* a-HfO<sub>2</sub> (6.7 OH/nm²), reaction [C2H3O2]* + HfCp2Me2 → Me* + [C2H3O2]Hf(C5H5)2Me* (HfCp2Me2 = bis(cyclopentadienyl)dimethylhafnium) at a full inhibitor layer of acetic acid (bound by AcOH + OH* → C2H3O2* + H2O; 6.7 per nm²), less one molecule per cell,, 1.19 nm² periodic slab model: ωB97M-V//r²SCAN+rVV10 (remark: not checked against measurements; an unconfirmed saddle; one patch of a glass that a learned potential made) apparent barrier (transition state vs. separated reactants) 0.64 eV, E<sub>TS</sub> − E<sub>IS</sub>, with the adsorbed state as initial state (IS) 1.50 eV
* borophosphosilicate glass (Si<sub>28</sub>B<sub>6</sub>P<sub>4</sub>O<sub>75</sub>, B:P:Si = 3:2:14), reaction Si-O + HF → Si-F + H-O of one molecule with one Si-O bond, representative scissile bond of 1.61 Å, attacked Si center 4-fold coordinated by O, departing O 2-fold by Si with a bond angle of 137°: r²SCAN+rVV10 (remark: barely checked against measurements; the glass is a bond-switching model; probably about 0.2 eV too low, to judge by coupled cluster on molecules; the highest of 2 saddles) reaction barrier measured from the free molecule and the empty glass 0.84 eV, barrier to reaction from the molecule's energetically most favourable state beside the bond 1.14 eV
* amorphous Si<sub>3</sub>N<sub>4</sub> film surface with NH<sub>2</sub> and NH site densities of 4.3 and 4.3 nm⁻², respectively, reaction [C6H5S]* + HfCp(NMe2)3 → NMe2* + [C6H5S]Hf(C5H5)(NMe2)2 (HfCp(NMe2)3 = (cyclopentadienyl)tris(dimethylamido)hafnium) at a full inhibitor layer of benzenethiol (bound by PhSH + NH2* → C6H5S* + NH3; 3.4 per nm²), 1.16 nm² periodic slab model: optB88-vdW//r²SCAN+rVV10 (remark: not checked against measurements; from a constrained structure, not a true saddle; its edge-sharing tetrahedra may be unusually reactive; one patch of a glass that a learned potential made; the slab has a lower form) apparent barrier (transition state vs. separated reactants) 4.74 eV, E<sub>TS</sub> − E<sub>IS</sub>, with the adsorbed state as initial state (IS) 5.73 eV
* a-SiO<sub>2</sub>, reaction Si-O + H2S → Si-SH + H-O of one molecule with one Si-O bond, representative scissile bond of 1.61 Å, attacked Si center 4-fold coordinated by O, departing O 2-fold by Si with a bond angle of 158°: rev-vdW-DF2 on r²SCAN+rVV10 geometries (remark: barely checked against measurements; a learned potential made the glass; probably about 0.2 eV too low, to judge by coupled cluster on molecules) reaction barrier measured from the free molecule and the empty glass 1.96 eV, barrier to reaction from the molecule's energetically most favourable state beside the bond 2.27 eV
* clean W(110) surface, reaction HfCp(NMe2)3 → Hf(C5H5)(NMe2)2* + NMe2* (HfCp(NMe2)3 = (cyclopentadienyl)tris(dimethylamido)hafnium) at a full inhibitor layer of acetic acid (bound by AcOH → C2H3O2* + ½ H2; 7.4 per nm²), 1.48 nm² periodic slab model: rev-vdW-DF2//r²SCAN+rVV10 (remark: not checked against measurements; from a constrained structure, not a true saddle; the inhibitors move aside, over an unknown barrier) apparent barrier (transition state vs. separated reactants) 7.49 eV, E<sub>TS</sub> − E<sub>IS</sub>, with the adsorbed state as initial state (IS) 8.00 eV, inhibitor-induced shift in transition-state energy (inhibited minus uninhibited surface, each at its best site) 9.87 eV
* clean Ru(0001) surface, reaction [C2H3O2]* + HfI4 → I* + [C2H3O2]HfI3* at a full inhibitor layer of acetic acid (bound by AcOH → C2H3O2* + ½ H2; 7.6 per nm²), 1.57 nm² periodic slab model: rev-vdW-DF2//r²SCAN+rVV10 (remark: not checked against measurements) apparent barrier (transition state vs. separated reactants) 1.50 eV, E<sub>TS</sub> − E<sub>IS</sub>, with the adsorbed state as initial state (IS) 1.92 eV
* bare Mo(110), reaction Ru(EtCp)2 → C14H17Ru* + H* (by C-H scission; Ru(EtCp)2 = bis(ethylcyclopentadienyl)ruthenium) at a full inhibitor layer of butanethiol (bound by BuSH → C4H9S* + ½ H2; 5.9 per nm²), 1.54 nm² cell: optB88-vdW//r²SCAN+rVV10 (remark: not checked against measurements; from a constrained structure, not a true saddle; the inhibitors move aside, over an unknown barrier) apparent barrier (transition state vs. separated reactants) 4.26 eV, E<sub>TS</sub> − E<sub>IS</sub>, with the adsorbed state as initial state (IS) 4.91 eV, inhibitor-induced shift in transition-state energy (inhibited minus uninhibited surface, each at its best site) 6.74 eV
* bare TiN(100), reaction MoCl5 → MoCl4* + Cl* at a full inhibitor layer of CF3COOH (bound by CF3COOH → C2O2F3* + ½ H2; 5.6 per nm²), less one molecule per cell,, 1.78 nm² cell: optB88-vdW//r²SCAN+rVV10 (remark: not checked against measurements) apparent barrier (transition state vs. separated reactants) -1.28 eV, inhibitor-induced shift in transition-state energy (inhibited minus uninhibited surface, each at its best site) 3.79 eV, final-state energy with products adsorbed, relative to reactants at infinite separation -1.33 eV